At the r2SCAN on HSE06 geometries level, aluminum-site zinc adjacent to aluminum-site carbon in α-aluminium oxide in #167 (q = +1, S = 1/2, approximately C1 symmetry) shows a total spin-up minus spin-down population of the Al atoms of -0.01 electrons, a total spin-up minus spin-down population of the C atoms of 0.00 electrons, a total spin-up minus spin-down population of the O atoms of 0.97 electrons and a total spin-up minus spin-down population of the Zn atoms of 0.04 electrons. At the hybrid DFT (HSE06) level, aluminum-site titanium in wurtzite aluminium nitride (Q = 0, S = 1/2, point group ~Cs) shows a total spin-up minus spin-down population of the Al atoms of 0.05 electrons, a total spin-up minus spin-down population of the N atoms of 0.08 electrons and a total spin-up minus spin-down population of the Ti atoms of 0.87 electrons.